Calculated properties

Mn2PN3 in P1, #1 was studied in r2SCAN+rVV10, where its largest atomic moment equals 3.67 μB and its magnetisation equals 0.00 T.
Mn3FeAsSe3 in Cm was studied in HSE06, where its calculated least direct gap equals 1.80 eV.
Within HSE06, LuZrNS2 in P21/c is found to have a calculated least direct gap of 3.05 eV, a density of 6.42 g/cm³ and an energy above competing phases of 93 meV/atom.
potassium triborate in C2, #5 was studied in HSE06, where its net moment equals 0.0 μB/atom.
Li7MgN3 in R-3m was studied in r2SCAN, where its energy of formation equals -0.5 eV/atom.
scandium chromium aluminum carbide (Sc2Cr4Al3C3) in C2/m, #12 was studied in r2SCAN, where its net moment equals 0.0 μB/atom.
barium actinium niobium oxide (Ba2AcNbO6) in P21/c, #14 was studied in r2SCAN, of the electrons alone, at long wavelengths, where its refractive index equals 2.094 and its birefringence equals 0.013.
NaTl3Be2F8 in P-3m1 was studied in HSE06, where its energy of formation equals -2.7 eV/atom.
Within HSE06, AuPTe in P21 is found to have a calculated band gap of 0.9 eV.
Within r2SCAN, Rb2SF6 in Pc is found to have a volume of 19 Å³/atom.
LaTaON2 in Imma was studied in PBE, where its net moment equals 0.0 μB/atom.
tavorite-type basic ferric sulfate was studied in r2SCAN+rVV10, where its density equals 3.27 g/cm³, its energy above competing phases equals -10 meV/atom and its cohesive energy equals 4.56 eV/atom.
potassium iron palladium oxide (K2Fe2PdO5) in R32, #155 was studied in r2SCAN, where its density equals 4.06 g/cm³, its energy above competing phases equals 63 meV/atom and its cohesive energy equals 4.43 eV/atom.
Within r2SCAN, lithium lutetium oxide (Li3LuO3) in Pm-3m, #221 is found to have an electronic permittivity by r2SCAN of 3.30.
face-centered cubic rhodium was studied in r2SCAN, where its energy of formation equals 0.0 eV/atom.
NaBeSb in P63/mmc was studied in HSEsol, where its net moment equals 0.0 μB/atom.